Computed values

With DFT-r2SCAN, we obtain for orthorhombic BeMnP in Pnma a maximum local magnetic moment of 3.44 Bohr magnetons, a net magnetization of 0.00 T, an abs(P(E$_F$)) of 0.0 % and a lowest energy among non-FM spin configurations, referenced to FM of -26 meV per magnetic atom. Calculations on hexagonal NaBC in P-6m2 with DD-RSH-CAM yield a computed energy band gap of 1.1 eV. Calculations on Ba2TaRhSe6 in P-3m1 with r²SCAN+rVV10 yield a net spin moment of 0.0 μB/atom. With r²SCAN, on the structure from r²SCANh, of the electrons alone, at long wavelengths, we obtain for tetragonal MoBe$_2$ZnN$_4$ in I-4 a r2SCAN refractive index of 2.621 and an optical birefringence from the r2SCAN functional of 0.025. With DFT-r2SCAN, we obtain for orthorhombic FeNbGe in Pnma a G of 84 GPa and an E-modulus of 216 GPa. Calculations on CsScTe2 in I-42d with HSEsol yield a computed energy band gap of 2.9 eV. Calculations on Cs2Sn5Xe3S10 in C2/m with DFT-r2SCAN yield a computed direct gap E$_g$^dir of 0.59 eV. Calculations on tetragonal Mg$_7$O$_8$H$_2$ in I4/mmm with DFT-r2SCAN yield a volume per atom of 9 Å³ per atom. Calculations on hexagonal Mn$_3$Sr$_4$O$_9$ in P-6 with r²SCAN+U yield a maximum local magnetic moment of 4.16 Bohr magnetons, a net magnetization of 0.00 T and a lowest energy among non-FM spin configurations, referenced to FM of -74 meV per magnetic atom. With DFT-r2SCAN, we obtain for V7O5 in I4/mmm a formation enthalpy of -1.8 eV atom⁻¹. Calculations on LaCrO4 in P21/c with DFT-r2SCAN yield a ρ of 5.14 g/cm3, an E$_{compound}$ − E$_{competing}$ phases of -9 meV atom⁻¹ and a cohesive energy of the solid of 5.96 eV atom⁻¹. Calculations on monoclinic CuLa$_2$KSe$_6$ in C2/c with DFT-r2SCAN yield a ρ of 5.02 g/cm3, an E$_{compound}$ − E$_{competing}$ phases of 3 meV atom⁻¹ and a cohesive energy of the solid of 4.27 eV atom⁻¹. Calculations on hexagonal V$_3$LiO$_2$N$_2$ in P6$_3$/mmc with DFT-r2SCAN yield a bulk modulus B of 245 GPa. Calculations on Zr4Ag3Zn3Al6 in R32 (no spin) with DFT-r2SCAN yield a computed energy band gap of 0.0 eV. Calculations on tetragonal BaAg$_2$F$_4$ in P4/mmm with DFT-r2SCAN yield a volume per atom of 19 Å³ per atom. Calculations on tetragonal Ru$_4$NdCsAs$_4$ in P4/mmm with DFT-r2SCAN yield a volume per atom of 22 Å³ per atom.